DFT results

PtNiGe (space group Amm2) by r2SCAN → DOS within ~0.2 eV of EF 0.259 states/eV per atom
TaTiS2Se2 (space group #12), +0.75% biaxial strain in the (100) plane by LDA → DOS within ~0.2 eV of EF 0.435 states/eV per atom
Fe2Co7Ni (space group #156), +3% biaxial strain in the (0001) plane by PBE → DOS within ~0.2 eV of EF 1.120 states/eV per atom, spin polarization P close to the Fermi level -70.16 %, maximum site-projected spin moment 2.514 μB, strain energy Es 23.42 meV per atom, mean biaxial stress (tension positive) 10.27 GPa
rutile NbO2 by PBEsol → DOS within ~0.2 eV of EF 0.495 states/eV per atom, Hill-averaged shear modulus GH 99.15 GPa, Young's modulus (Voigt–Reuss–Hill average) 263.2 GPa, stiffness matrix element C11 339.0 GPa, stiffness matrix element C12 257.6 GPa, stiffness matrix element C13 183.2 GPa [experiment: NbO2 (tetragonal, I41/a): shear modulus = 97.19 GPa (296 K, Hill average from single-crystal constants, ultrasonic pulse)]
PtNiGe2 (space group #26), +2.4% biaxial strain in the (001) plane, other dimensions held by PBE → DOS within ~0.2 eV of EF 0.358 states/eV per atom, strain energy Es 13.98 meV per atom, mean biaxial stress (tension positive) 5.883 GPa
TiTa (space group #65) by r2SCAN → DOS within ~0.2 eV of EF 1.676 states/eV per atom, mean Fermi speed 3.567 10⁵ m/s
HfTiC2 (space group P4/mmm) by PBE → DOS within ~0.2 eV of EF 0.149 states/eV per atom, Hill-averaged shear modulus GH 176.1 GPa, Young's modulus (Voigt–Reuss–Hill average) 424.7 GPa, stiffness matrix element C11 471.1 GPa, stiffness matrix element C12 142.9 GPa, stiffness matrix element C13 105.7 GPa
W3Pt (space group #221), on the lattice of Fe3Pt by PBEsol → DOS within ~0.2 eV of EF 0.599 states/eV per atom, mean Fermi speed 8.118 10⁵ m/s, polarization-averaged intraband plasma energy 9.654 eV, direction-averaged resistivity scaling figure of merit (ρ0λ) 4.739 10⁻¹⁶ Ω m²
HfTiN2 (space group #123) by revPBE → DOS within ~0.2 eV of EF 0.395 states/eV per atom, mean Fermi speed 7.620 10⁵ m/s
Pt2GeSi (space group #26), +1.5% shear strain between [100] and [001] by PBE → DOS within ~0.2 eV of EF 0.247 states/eV per atom, strain energy Es 0.556 meV per atom, shear stress component 0.743 GPa
TiCu (space group R-3m) by r2SCAN → DOS within ~0.2 eV of EF 1.082 states/eV per atom
MnAu2 (space group #139) by optB88-vdW → DOS within ~0.2 eV of EF 0.327 states/eV per atom, spin polarization P close to the Fermi level -6.73 %, maximum site-projected spin moment 4.017 μB [experiment: ordered moment = 3.04 μB (tetragonal, for Mn, 290 K)]